germania (GeO2) [No. 152], vacancy-mediated nitrogen diffusion on the oxygen sublattice, α-quartz, charge state -1 by hybrid DFT (HSE06) (remark: At the highest saddle the closed shell isn't the lowest electronic state) -> 3D migration energy barrier Em 3.66 eV, maximum saddle-point energy of jumps in which the solute moves 3.12 eV